rubidium cobalt oxide Rb₂Co₂O₅ (space group C2/c) by r2SCAN+U => largest atomic moment 2.75 μB, magnetisation 0.00 T, lead of parallel spins over the best other order -448 meV per magnetic atom
calcium molybdenum fluoride CaMoF₆ (space group Fm-3m) by HSE => largest atomic moment 1.09 μB, magnetisation 0.00 T, lead of parallel spins over the best other order -1 meV per magnetic atom
iron nickel boride FeNiB (space group Ima2) by r²SCAN => largest atomic moment 2.47 μB, magnetisation 1.21 T, size of the spin polarisation at Fermi level 56 %, lead of parallel spins over the best other order 67 meV per magnetic atom
Na3TiCl6 (space group P21/c) by r²SCAN => largest atomic moment 0.83 μB, magnetisation 0.05 T, lead of parallel spins over the best other order 0.0 meV per magnetic atom
strontium cobalt nitride Sr₂CoN₂ (space group I4/mmm) by r²SCAN => largest atomic moment 2.06 μB, magnetisation 0.00 T, lead of parallel spins over the best other order -11 meV per magnetic atom
Mn8CoGa (space group Pc) by r²SCAN => largest atomic moment 3.71 μB, magnetisation 0.00 T, size of the spin polarisation at Fermi level 0.0 %, lead of parallel spins over the best other order -191 meV per magnetic atom
zircon-type PaGeO₄ by r²SCAN (remark: the magnetic order is undecided) => largest atomic moment 0.80 μB, magnetisation 0.14 T, lead of parallel spins over the best other order 5 meV per magnetic atom
CuMn2S3 (space group Cmc21) by r²SCAN => largest atomic moment 4.00 μB, magnetisation 0.00 T, size of the spin polarisation at Fermi level 0.0 %, lead of parallel spins over the best other order -4.5 meV per magnetic atom